Computed values

monoclinic HfO$_2$ (No. 14), Ir at an interstitial site, overall spin moment 1 μB when the defect charge is +2, 0 μB when it is +1 / HISS (remark: such barriers missed their lab check, and real ones can be far lower) / classical electron capture barrier at charge +2 from the configuration coordinate diagram: 1.41 eV / ΔE$_b$ for e⁻ capture (Marcus), initial charge state +2: 1.63 eV